First-principles data

| Crystal | Symmetry | Method | Optical absorption per unit volume of a small spherical particle in water between 400 and 700 nm [μm²/μm³] | Optical absorption per unit volume of a small spherical particle in water between 700 and 1350 nm [μm²/μm³] |
|---|---|---|---|---|
| SrY5S6 | C2/m | r2SCAN | 60 | 3.4 |